Calculations on the (102) surface of chalcostibite CuSbS2 with PBE yield a specific surface energy of 0.26 J/m2. Calculations on the (331) surface of NiS (F-43m) (spin polarization neglected) with PBE yield a specific surface energy of 0.30 J/m2. With r2SCAN+rVV10, we obtain for the (010) surface of NbOCl3 (Cc) a specific surface energy of 0.17 J/m2. With PBE, we obtain for the (210) surface of PdSr (Pm-3m) (remark: perhaps lowered by a distortion) a specific surface energy of 0.65 J/m2. With r2SCAN+rVV10, we obtain for the (103) surface of ordered ThGe0.5Si1.5 (Imm2) a specific surface energy of 1.02 J/m2. With PBE, we obtain for the (0001) surface of K2Ta3Se6 (P-62m) (another cut) a specific surface energy of 0.57 J/m2. With r2SCAN, we obtain for the (010) surface of TiW3 (Immm) a specific surface energy of 3.12 J/m2. With r2SCAN, we obtain for the (10-10) surface of Si3BC3P (P3m1) (remark: may be polar) a specific surface energy of 2.71 J/m2. With r2SCAN+rVV10, we obtain for the (001) surface of SrCCl (C2/m) a specific surface energy of 0.23 J/m2. Calculations on the (001) surface of LuSeF (Pmmn) with r2SCAN+rVV10 yield a specific surface energy of 0.10 J/m2. With r2SCAN, we obtain for the (151) surface of Al12Pd (Cmmm) a specific surface energy of 1.02 J/m2. Calculations on the (110) surface of Ti3Pt (Pm-3n) with r2SCAN+rVV10 yield a specific surface energy of 2.55 J/m2. Calculations on the (100) surface of rock-salt LuS (Fm-3m) with r2SCAN+rVV10 yield a specific surface energy of 0.85 J/m2. With PBE, we obtain for the (103) surface of TlCu2S2 (I4/mmm) a specific surface energy of 0.22 J/m2. With PBE, we obtain for the (001) surface of BaRh2Ge2 (I4/mmm) (another cut) a specific surface energy of 0.80 J/m2. Calculations on the (101) surface of PtOsSi (Pnma) with r2SCAN yield a specific surface energy of 2.12 J/m2. With r2SCAN+rVV10, we obtain for the (010) surface of Rh2HfY (Cmcm) a specific surface energy of 1.27 J/m2. With PBE, we obtain for the (010) surface of ThSi (Pnma) a specific surface energy of 1.16 J/m2. With r2SCAN+D4, we obtain for the (0001) surface of BiYO3 (R-3) a specific surface energy of 0.19 J/m2. With r2SCAN+rVV10, we obtain for the (114) surface of RhFeYSi2 (I-4m2) (spin polarization neglected) a specific surface energy of 2.32 J/m2. With r2SCAN, we obtain for the (11-22) surface of Hg3Te2 (P-3m1) a specific surface energy of 0.01 J/m2. With PBE, we obtain for the (100) surface of Th3Si (Pm-3m) a specific surface energy of 0.98 J/m2. With r2SCAN, we obtain for the (11-20) surface of hexagonal AlYO3 (P6_3/mmc) a specific surface energy of 1.09 J/m2. With PBE, we obtain for the (210) surface of NiY (Pm-3m) (spin polarization neglected) a specific surface energy of 1.29 J/m2. With r2SCAN+rVV10, we obtain for the (103) surface of BaRh2Sb2 (I4/mmm) a specific surface energy of 0.80 J/m2. Calculations on the (001) surface of BaPr3Ni4 (P2/c) (no spin) with r2SCAN yield a specific surface energy of 0.85 J/m2. Calculations on the (100) surface of cubic ZrBaO3 (Pm-3m) with r2SCAN+rVV10 yield a specific surface energy of 1.36 J/m2. Calculations on the (101) surface of PdS2 (Pnnm) with r2SCAN yield a specific surface energy of 0.24 J/m2. Calculations on the (110) surface of La3Sn (Pm-3m) with PBE yield a specific surface energy of 0.89 J/m2. Calculations on the (100) surface of perovskite-type YRh3B (Pm-3m) with r2SCAN+rVV10 yield a specific surface energy of 2.49 J/m2. Calculations on the (20-21) surface of Rh3YB2 (P6/mmm) with r2SCAN+rVV10 yield a specific surface energy of 2.27 J/m2. With PBE, we obtain for the (10-10) surface of Be6CuNi (P-6m2) (spin polarization neglected) a specific surface energy of 1.82 J/m2.